Simulation summary

Within revPBE, orthorhombic Br3Cs2I3Pb2 [Pmm2] is found to have a mean electron mass of 0.43 m_e.

Within PBEsol, trigonal Al2GaN4Sc [P3m1] (remark: doubtful) is found to have a mean electron mass of 0.27 m_e.

Within PBEsol, trigonal Al2GaIn3N6 [P3m1] (ε_[1-100] = -0.75%, uniaxial) is found to have a mean electron mass of 0.11 m_e.

monoclinic Mo2S5Se3W2 [Pm] was studied in PBE+D3(BJ), where its mean electron mass equals 0.63 m_e.

α-gallium orthophosphate (biaxial ε_∥ = -1.2%, (0001) plane) was studied in LDA, where its mean electron mass equals 0.54 m_e.

trigonal AlInN4Y2 [P3m1] was studied in PBEsol, where its mean electron mass equals 0.17 m_e.

monoclinic Ge2Hg3MgSe8 [C2] (biaxial ε_∥ = -0.8%, (001) plane) was studied in PBE, where its mean electron mass equals 0.09 m_e.

monoclinic MgO2Sn [Pm] (under an applied pressure of 5 GPa) was studied in optB88-vdW, where its mean electron mass equals 0.53 m_e.

Within GFN1-xTB (tight binding), rhombohedral MoS4W [R3m] (remark: doubtful: it relaxed to a cell whose proportions differ from the given one's by over 8%) is found to have a mean electron mass of 0.86 m_e.

A sheet of Se3TeW2 (biaxial in-plane strain ε = +0.8%) was studied in WC, where its mean electron mass equals 0.35 m_e.

AlBN2 [P-4m2] (+1% biaxial strain in the (100) plane) was studied in PBEsol+D3, where its mean electron mass equals 0.42 m_e.

BaSrTi2O6 [Imm2] (+1.2% biaxial strain in the (010) plane) was studied in PBE, where its mean electron mass equals 0.82 m_e.

Within r2SCAN, Na3OI [Pm-3m] is found to have a mean electron mass of 0.30 m_e.

monoclinic Ga8S3Se5 [Cm] was studied in PBE+D3(BJ), where its mean electron mass equals 0.15 m_e.

Within r²SCAN+rVV10, LiNbO3-type MgTiO3 [R3c] is found to have a mean electron mass of 1.86 m_e.

tetragonal AlLu2O6Sc [I4/m] (under an applied pressure of 8 GPa) was studied in r2SCAN, where its mean electron mass equals 0.85 m_e.